First-principles data

With r²SCAN on r²SCAN+rVV10 geometries, we obtain for a surface N atom (bonded to 2 Si, and to Zn of the adsorbate; 1.4 Å below the adsorbate-free surface's top heavy atom) beside the adsorbed product of the step N-H* + ZnEt2 → N-ZnEt* + C2H6 on (0001) surface of β-Si₃N₄ with NH₂ and NH coverages of 6.0 and 6.0 nm⁻² (adsorption density 0.67 nm⁻²) (remark: the product may have lower forms) a ground-state Bader charge of N of -2.14 e and a N Bader charge (core-hole state, incl. hole charge) of -1.63 e.
Calculations on an N atom (bonded to 2 C and Mo; N-C 1.46 Å, N-Mo 1.96 Å) of intact adsorbed Mo(NMe2)4 on Ru(0001) slab with an ordered (2×2) overlayer of O adatoms in threefold hcp positions (¼ monolayer) (adsorption density 0.99 nm⁻²) with r²SCAN on r²SCAN+rVV10 geometries (remark: partly dissociated, with a bond stretched by over 18%) yield a ground-state Bader charge of N of -1.13 e, a N Bader charge (core-hole state, incl. hole charge) of -1.15 e and a Bader electrons gained by the adsorbate upon core-hole creation (overestimates the charge transfer) of 0.86.